beta-NiAl / r2SCAN+SOC / density of states within about 0.4 eV of the Fermi level: 0.434 states/eV per atom
MgTi₅Ni₆ (No. 12), neutral vacancy on the Ti sublattice (site 2 of 3), 24 atoms per supercell / PBEsol / density of states within about 0.4 eV of the Fermi level: 0.956 states/eV per atom
Ti₄Si₂CdSb₅ (No. 5), near configuration / HSE03+SOC / density of states within about 0.4 eV of the Fermi level: 0.463 states/eV per atom
Ba₄Ru₃O₁₀ (No. 64), substitutional Cl on the O site (site 1 of 4), 1 of 20 replaced / r2SCAN+D3(BJ) / density of states within about 0.4 eV of the Fermi level: 0.341 states/eV per atom / spin polarisation near the Fermi level: -46.42 % / net spin moment of the cell: 6.988 μB / largest spin moment on one atom: 1.072 μB
Ti₂Ag (No. 139), substitutional Bi on the Ag site, 1 of 9 replaced / WC / density of states within about 0.4 eV of the Fermi level: 0.913 states/eV per atom
Y₃Rh₂AuZn₃ (No. 157), neutral vacancy on the Rh sublattice, 27 atoms per supercell / WC / density of states within about 0.4 eV of the Fermi level: 0.633 states/eV per atom
TiPdIn (No. 194), neutral Pd on the Ti site, 36 atoms per supercell / r2SCAN / density of states within about 0.4 eV of the Fermi level: 0.640 states/eV per atom
rock-salt InP, substitutional Ir on the In site, dopant: Ir, 12.5% / MGGAC / density of states within about 0.4 eV of the Fermi level: 0.480 states/eV per atom